Relaxed structures from a DFT study of N on O's site next to Si on Al's site in Al2O3 (C2/m); at a 3-fold site of O

They can include metastable forms, forms that only their symmetry keeps from distorting, and reference structures, such as a clean host or a free molecule. Many lattices were held, and may come from another functional. Learned potentials proposed many of the starting structures, and made any amorphous part.

A supercell with the defect (39 Al, 1 N, 59 O and 1 Si atoms, charge +1, net moment 1 μB), relaxed in r2SCAN:
100
Lattice="4.5511 -7.275 5.4425 -4.5511 -7.275 -5.4425 2.7066 0 -10.9108" pbc="T T T"
Al -1.168 -7.277 -14.743
O -0.758 -7.285 -13.034
Al -1.051 -8.721 -11.886
Al -1.033 -5.829 -11.883
O 0.748 -11.631 -11.267
O 0.762 -8.734 -11.266
O 0.765 -5.827 -11.264
O 0.753 -2.915 -11.267
O -1.223 -7.293 -10.537
Al 0.605 -10.17 -9.911
Al 0.613 -7.279 -9.894
Al 0.607 -4.376 -9.905
O 2.448 -10.181 -9.58
O 2.451 -7.277 -9.58
O 2.448 -4.373 -9.583
O 2.424 -1.448 -9.573
O 2.417 -13.098 -9.54
Al 3.379 -11.639 -9.294
Al 3.394 -8.729 -9.295
Al -2.527 -7.284 -9.301
Al 3.392 -5.825 -9.294
Al 3.369 -2.907 -9.301
O 0.271 -11.627 -8.783
O 0.285 -8.729 -8.768
O 0.286 -5.823 -8.769
O 0.286 -2.916 -8.775
O 3.783 -11.65 -7.587
O 3.802 -8.726 -7.582
O -2.147 -7.27 -7.594
O 3.8 -5.819 -7.582
O 3.749 -2.891 -7.586
Al 0.633 -11.598 -7.073
Al 0.689 -8.718 -7.061
Al 0.688 -5.822 -7.061
Al 0.661 -2.931 -7.07
N 1.586 -13.166 -6.769
O 1.623 -10.178 -6.778
O 1.634 -7.27 -6.772
O 1.625 -4.361 -6.774
O 1.553 -1.401 -6.809
Al 3.467 -10.192 -6.457
Al -2.445 -8.727 -6.45
Al 3.466 -4.357 -6.456
Al 3.468 -7.274 -6.445
Al -2.443 -5.823 -6.448
O -0.626 -11.628 -5.805
O -0.612 -8.724 -5.821
O 5.307 -7.271 -5.785
O -0.61 -5.821 -5.821
O -0.611 -2.918 -5.817
O 3.325 -11.643 -5.096
O 3.324 -8.722 -5.076
O -2.601 -7.272 -5.091
O 3.322 -5.828 -5.074
O 3.303 -2.895 -5.107
Al -0.77 -10.171 -4.455
Al 5.153 -8.762 -4.486
Al -0.766 -7.276 -4.459
Al 5.144 -5.79 -4.479
Al -0.766 -4.38 -4.456
O 1.096 -13.095 -4.229
O 1.083 -1.463 -4.16
O 1.075 -10.188 -4.142
O 1.074 -7.276 -4.134
O 1.076 -4.365 -4.135
Al 2.028 -11.633 -3.86
Al 2.007 -8.732 -3.851
Al 2.008 -5.821 -3.845
Al 2.022 -2.916 -3.846
O -1.073 -11.631 -3.31
O -1.082 -8.728 -3.319
O -1.082 -5.825 -3.319
O -1.081 -2.924 -3.315
O 4.837 -7.286 -3.227
O 2.413 -11.649 -2.15
O 2.421 -8.738 -2.147
O 2.423 -5.82 -2.14
O 2.426 -2.909 -2.14
Al -0.665 -11.633 -1.603
Al -0.665 -8.731 -1.615
Si 5.221 -7.311 -1.63
Al -0.663 -5.823 -1.616
Al -0.668 -2.918 -1.61
O 0.259 -13.096 -1.323
O 0.273 -10.181 -1.32
O 0.27 -7.277 -1.327
O 0.272 -4.37 -1.322
O 0.259 -1.456 -1.33
Al 2.108 -10.192 -1.009
Al 2.093 -7.281 -1.025
Al 2.104 -4.362 -1.005
O 4.003 -7.307 -0.488
O 1.951 -11.645 0.355
O 1.984 -8.712 0.357
O 1.985 -5.847 0.357
O 1.949 -2.906 0.36
Al 3.794 -8.767 1.001
Al 3.784 -5.781 1.001
O 3.519 -7.27 2.091
Al 3.873 -7.277 3.827

A supercell with the defect (39 Al, 1 N, 59 O and 1 Si atoms, charge +1, net moment 1 μB), relaxed in HSE06:
100
Lattice="4.5511 -7.275 5.4425 -4.5511 -7.275 -5.4425 2.7066 0 -10.9108" pbc="T T T"
Al -1.17 -7.278 -14.743
O -0.762 -7.285 -13.034
Al -1.05 -8.72 -11.886
Al -1.03 -5.829 -11.883
O 0.747 -11.631 -11.27
O 0.762 -8.734 -11.268
O 0.765 -5.827 -11.266
O 0.752 -2.915 -11.269
O -1.223 -7.293 -10.535
Al 0.606 -10.169 -9.911
Al 0.615 -7.279 -9.893
Al 0.607 -4.376 -9.905
O 2.449 -10.182 -9.581
O 2.453 -7.277 -9.58
O 2.449 -4.373 -9.583
O 2.425 -1.448 -9.575
O 2.418 -13.099 -9.541
Al 3.377 -11.64 -9.294
Al 3.392 -8.729 -9.294
Al -2.531 -7.283 -9.301
Al 3.39 -5.825 -9.294
Al 3.367 -2.906 -9.3
O 0.275 -11.627 -8.785
O 0.291 -8.729 -8.769
O 0.291 -5.823 -8.77
O 0.29 -2.916 -8.776
O 3.778 -11.651 -7.586
O 3.798 -8.727 -7.582
O -2.151 -7.271 -7.593
O 3.795 -5.819 -7.581
O 3.744 -2.89 -7.585
Al 0.632 -11.597 -7.074
Al 0.691 -8.718 -7.061
Al 0.69 -5.821 -7.062
Al 0.661 -2.931 -7.071
N 1.584 -13.167 -6.771
O 1.621 -10.179 -6.777
O 1.634 -7.269 -6.772
O 1.624 -4.359 -6.773
O 1.549 -1.398 -6.809
Al 3.466 -10.193 -6.458
Al -2.445 -8.727 -6.45
Al 3.465 -4.356 -6.457
Al 3.467 -7.274 -6.445
Al -2.443 -5.823 -6.449
O -0.626 -11.629 -5.807
O -0.612 -8.724 -5.823
O 5.307 -7.271 -5.788
O -0.61 -5.821 -5.823
O -0.612 -2.918 -5.818
O 3.325 -11.644 -5.095
O 3.324 -8.722 -5.074
O -2.6 -7.273 -5.088
O 3.323 -5.828 -5.072
O 3.304 -2.893 -5.105
Al -0.769 -10.17 -4.454
Al 5.153 -8.763 -4.487
Al -0.765 -7.276 -4.459
Al 5.146 -5.789 -4.481
Al -0.765 -4.38 -4.456
O 1.097 -13.095 -4.23
O 1.083 -1.463 -4.16
O 1.076 -10.189 -4.142
O 1.075 -7.276 -4.135
O 1.078 -4.365 -4.136
Al 2.025 -11.635 -3.86
Al 2.006 -8.733 -3.85
Al 2.007 -5.821 -3.844
Al 2.02 -2.916 -3.846
O -1.069 -11.63 -3.31
O -1.077 -8.728 -3.319
O -1.077 -5.825 -3.32
O -1.077 -2.924 -3.315
O 4.84 -7.286 -3.226
O 2.409 -11.649 -2.149
O 2.415 -8.738 -2.145
O 2.418 -5.819 -2.139
O 2.422 -2.91 -2.139
Al -0.663 -11.633 -1.603
Al -0.662 -8.73 -1.616
Si 5.217 -7.314 -1.632
Al -0.661 -5.823 -1.617
Al -0.666 -2.918 -1.61
O 0.258 -13.096 -1.322
O 0.273 -10.182 -1.318
O 0.269 -7.277 -1.325
O 0.271 -4.37 -1.32
O 0.259 -1.456 -1.329
Al 2.107 -10.192 -1.009
Al 2.092 -7.281 -1.025
Al 2.102 -4.362 -1.004
O 4.003 -7.306 -0.494
O 1.952 -11.645 0.358
O 1.985 -8.712 0.36
O 1.986 -5.846 0.361
O 1.95 -2.906 0.363
Al 3.795 -8.768 1.003
Al 3.785 -5.78 1.004
O 3.523 -7.27 2.09
Al 3.876 -7.277 3.826

A supercell with the defect (39 Al, 1 N, 59 O and 1 Si atoms, charge +1, net moment 1 μB), relaxed in PBEsol:
100
Lattice="4.5511 -7.275 5.4425 -4.5511 -7.275 -5.4425 2.7066 0 -10.9108" pbc="T T T"
Al -1.162 -7.278 -14.74
O -0.739 -7.285 -13.03
Al -1.051 -8.722 -11.885
Al -1.036 -5.828 -11.881
O 0.75 -11.631 -11.258
O 0.764 -8.734 -11.258
O 0.766 -5.827 -11.255
O 0.755 -2.915 -11.258
O -1.221 -7.295 -10.543
Al 0.604 -10.171 -9.91
Al 0.613 -7.279 -9.895
Al 0.607 -4.375 -9.906
O 2.445 -10.181 -9.575
O 2.449 -7.278 -9.575
O 2.446 -4.374 -9.579
O 2.423 -1.449 -9.568
O 2.415 -13.098 -9.534
Al 3.385 -11.638 -9.291
Al 3.4 -8.729 -9.291
Al -2.52 -7.287 -9.302
Al 3.398 -5.825 -9.291
Al 3.375 -2.907 -9.298
O 0.253 -11.627 -8.783
O 0.267 -8.729 -8.77
O 0.267 -5.823 -8.772
O 0.269 -2.915 -8.776
O 3.804 -11.649 -7.583
O 3.826 -8.725 -7.578
O -2.131 -7.269 -7.593
O 3.822 -5.82 -7.578
O 3.769 -2.893 -7.583
Al 0.638 -11.605 -7.071
Al 0.685 -8.72 -7.062
Al 0.684 -5.821 -7.064
Al 0.658 -2.93 -7.071
N 1.597 -13.163 -6.755
O 1.63 -10.179 -6.779
O 1.639 -7.27 -6.775
O 1.63 -4.36 -6.776
O 1.562 -1.401 -6.807
Al 3.471 -10.19 -6.455
Al -2.446 -8.727 -6.451
Al 3.469 -4.359 -6.454
Al 3.47 -7.274 -6.443
Al -2.443 -5.822 -6.449
O -0.626 -11.628 -5.8
O -0.612 -8.724 -5.815
O 5.309 -7.271 -5.774
O -0.61 -5.821 -5.815
O -0.611 -2.918 -5.811
O 3.327 -11.639 -5.102
O 3.323 -8.72 -5.082
O -2.604 -7.272 -5.1
O 3.32 -5.828 -5.08
O 3.302 -2.896 -5.113
Al -0.774 -10.172 -4.458
Al 5.153 -8.76 -4.481
Al -0.771 -7.276 -4.461
Al 5.143 -5.792 -4.473
Al -0.77 -4.378 -4.458
O 1.097 -13.095 -4.242
O 1.08 -1.464 -4.159
O 1.069 -10.188 -4.141
O 1.067 -7.276 -4.133
O 1.07 -4.365 -4.133
Al 2.034 -11.63 -3.861
Al 2.008 -8.732 -3.85
Al 2.009 -5.82 -3.844
Al 2.026 -2.917 -3.844
O -1.09 -11.634 -3.316
O -1.105 -8.729 -3.323
O -1.106 -5.825 -3.324
O -1.104 -2.922 -3.32
O 4.824 -7.285 -3.227
O 2.428 -11.65 -2.15
O 2.437 -8.738 -2.146
O 2.44 -5.82 -2.139
O 2.443 -2.909 -2.138
Al -0.672 -11.634 -1.607
Al -0.672 -8.731 -1.619
Si 5.227 -7.301 -1.624
Al -0.672 -5.823 -1.62
Al -0.675 -2.917 -1.614
O 0.261 -13.097 -1.327
O 0.274 -10.182 -1.325
O 0.27 -7.277 -1.332
O 0.273 -4.37 -1.327
O 0.261 -1.456 -1.334
Al 2.108 -10.191 -1.009
Al 2.093 -7.282 -1.027
Al 2.104 -4.362 -1.006
O 4.002 -7.306 -0.475
O 1.948 -11.645 0.345
O 1.981 -8.711 0.347
O 1.98 -5.847 0.347
O 1.946 -2.907 0.35
Al 3.793 -8.765 0.997
Al 3.78 -5.785 0.99
O 3.504 -7.268 2.086
Al 3.865 -7.277 3.824

A supercell with the defect (39 Al, 1 N, 59 O and 1 Si atoms, charge +1, net moment 1 μB), relaxed in RPBE:
100
Lattice="4.5511 -7.275 5.4425 -4.5511 -7.275 -5.4425 2.7066 0 -10.9108" pbc="T T T"
Al -1.162 -7.278 -14.74
O -0.723 -7.285 -13.036
Al -1.046 -8.722 -11.889
Al -1.032 -5.828 -11.887
O 0.755 -11.631 -11.257
O 0.769 -8.734 -11.256
O 0.771 -5.827 -11.253
O 0.76 -2.915 -11.257
O -1.228 -7.294 -10.545
Al 0.599 -10.17 -9.905
Al 0.608 -7.279 -9.89
Al 0.602 -4.376 -9.901
O 2.443 -10.181 -9.571
O 2.447 -7.278 -9.57
O 2.443 -4.374 -9.574
O 2.421 -1.45 -9.564
O 2.413 -13.097 -9.529
Al 3.385 -11.638 -9.292
Al 3.401 -8.729 -9.292
Al -2.521 -7.286 -9.3
Al 3.398 -5.825 -9.292
Al 3.376 -2.908 -9.299
O 0.238 -11.627 -8.779
O 0.251 -8.729 -8.765
O 0.251 -5.823 -8.766
O 0.254 -2.916 -8.772
O 3.819 -11.648 -7.588
O 3.841 -8.725 -7.584
O -2.114 -7.27 -7.597
O 3.837 -5.82 -7.583
O 3.785 -2.893 -7.588
Al 0.636 -11.605 -7.072
Al 0.685 -8.72 -7.062
Al 0.684 -5.821 -7.063
Al 0.657 -2.93 -7.071
N 1.6 -13.163 -6.77
O 1.632 -10.179 -6.784
O 1.641 -7.27 -6.78
O 1.633 -4.36 -6.781
O 1.565 -1.401 -6.812
Al 3.475 -10.19 -6.46
Al -2.441 -8.728 -6.456
Al -2.438 -5.823 -6.453
Al 3.473 -4.359 -6.459
Al 3.474 -7.274 -6.448
O -0.619 -11.63 -5.798
O -0.607 -8.724 -5.813
O 5.314 -7.271 -5.773
O -0.605 -5.821 -5.813
O -0.606 -2.918 -5.808
O 3.32 -11.64 -5.105
O 3.318 -8.72 -5.083
O -2.609 -7.273 -5.101
O 3.316 -5.828 -5.081
O 3.297 -2.896 -5.115
Al -0.778 -10.172 -4.452
Al 5.149 -8.761 -4.479
Al -0.775 -7.276 -4.456
Al 5.139 -5.791 -4.47
Al -0.775 -4.379 -4.453
O 1.093 -13.095 -4.228
O 1.077 -1.463 -4.152
O 1.067 -10.189 -4.135
O 1.065 -7.276 -4.128
O 1.067 -4.364 -4.128
Al 2.033 -11.631 -3.859
Al 2.009 -8.732 -3.85
Al 2.009 -5.82 -3.845
Al 2.026 -2.917 -3.844
O -1.108 -11.633 -3.31
O -1.12 -8.729 -3.318
O -1.12 -5.825 -3.318
O -1.119 -2.923 -3.314
O 4.81 -7.285 -3.224
O 2.445 -11.649 -2.153
O 2.452 -8.738 -2.151
O 2.455 -5.82 -2.145
O 2.459 -2.909 -2.143
Al -0.672 -11.634 -1.607
Al -0.672 -8.731 -1.619
Si 5.227 -7.303 -1.627
Al -0.671 -5.823 -1.62
Al -0.674 -2.918 -1.613
O 0.263 -13.097 -1.333
O 0.277 -10.182 -1.33
O 0.273 -7.277 -1.336
O 0.276 -4.37 -1.331
O 0.264 -1.456 -1.339
Al 2.112 -10.191 -1.014
Al 2.098 -7.281 -1.032
Al 2.108 -4.363 -1.011
O 4.008 -7.303 -0.473
O 1.943 -11.645 0.344
O 1.977 -8.711 0.346
O 1.976 -5.847 0.346
O 1.942 -2.907 0.349
Al 3.788 -8.766 1.003
Al 3.777 -5.784 0.998
O 3.487 -7.269 2.091
Al 3.864 -7.277 3.825
